Computed values

Q: What does HISS give for a Si•(O₂Si) dangling bond near the Si(001)/SiO₂ boundary in interface model 2 (0.9 Å from interface 1 on the amorphous SiO₂ side, E_F at the valence-band top of Si, relative to molecular H₂) (remark: one site in one model; a nearby site is lower; a lower state of another sort isn't counted; not checked against measurements)?
A: The formation energy relative to the H-passivated site (q = 0) is 1.55 eV and the formation energy relative to the H-passivated site (q = -1) is 3.23 eV.